First-principles data

ordered Cs0.5Rb0.5 (P4/mmm), neutral Cs vacancy defect (Vac_Cs), Cs-rich environment, 32 atoms per supercell by PET-OMat-S (machine-learned potential) (remark: doubtful: it relaxed to a cell whose proportions differ from the given one's by over 8%) → energy of formation 0.2 eV
ordered Cd0.75Hg0.25Te0.25S0.75 (Cm) by PBEsol → heat of formation -0.4 eV per atom
CoNiGeSi (P2_1), (100) surface plane, slab thickness = 9.2 Å by PBE → near-Fermi-level density of states (DOS, window half-width ≈ 0.2 eV) 0.628 states/eV per atom
Au by PW91 → near-Fermi-level density of states (DOS, window half-width ≈ 0.4 eV) 0.305 states/eV per atom, C11 159.2 GPa, C12 136.9 GPa; vs observed: C11 = 186 GPa (single crystal, 298 K, adiabatic), C12 = 157 GPa (fcc, single crystal, 298 K)
zincblende AlP (F-43m) by PBE → shear modulus (VRH average) 46.81 GPa, polycrystalline Young's modulus (Hill) 118.2 GPa, C11 125.5 GPa, C12 61.37 GPa, C44 60.34 GPa, ω_max(Γ) of the simulation cell 427.6 1/cm
In2Ga4P5As (Pm) by PW91 (remark: doubtful: it includes the strain energy of another functional's geometry) → heat of formation -0.3 eV per atom
Hf3Zr2N5 (C2/m), neutral Zr vacancy, 30-atom cell, from the pure elements by revPBE (remark: doubtful: it includes the strain energy of another functional's geometry) → energy of formation 2.3 eV
vacancy-ordered double perovskite Cs2SnCl6 (Fm-3m), (110) surface plane, slab thickness = 7.3 Å by vdW-DF-cx → E_vac − E_VBM 7.1 eV